DFT results

compound, space group, system, functional, result
Ga3Al2P3Sb2, R3m, "(11-20) surface, 8.1 Å film", DFT-LDA, ionization potential 5.2 eV
LaScPd2, P4/mmm, "(110) surface, 4.8 Å film", DFT (PBEsol), E_surf 0.9 J m-2
Ti₈C₅, R3̄m, "S atom occupying a C lattice site (site 3 of 3), 1 in every 10 substituted", PET-MAD-S 1.6 (machine-learned potential), substitutional energy 0.1 eV
Y₃Cu₉Al₂, C2/m, "neutral Al antisite on the Cu site (10-fold site), 28-atom host supercell", r2SCAN meta-GGA, mean outward NN displacement Δr around the defect 0.038 Å; maximum host-atom displacement 0.118 Å